Cd4ZnS5 [I-4] was studied in G0W0 with spin-orbit coupling, where its calculated electronic band gap equals 2.47 eV.